We ran DFT (r2SCAN) on an O atom (bonded to 3 In and 1 Ga; 3.25 Å from the defect) at an O vacancy holding one H (charge +1; as H on metal; the missing O was bonded to 2 In and 1 Ga; nearest metals Ga at 1.9 Å, In at 2.0 Å, In at 2.4 Å, Ga at 3.3 Å and Zn at 3.4 Å) in melt-quenched amorphous InGaZnO4 (quench rate 3 K/ps) (remark: not checked against measurements; a learned potential made the glass; without the cell's charged background, about 0.2 eV higher per unit of positive charge; with the core hole its sign may differ) and found that its initial-state O 1s binding-energy shift (relative to its element's mean in the defect-free film) is 0.29 eV and its initial-state O 1s binding-energy shift (relative to the same atom without the defect) is 0.08 eV.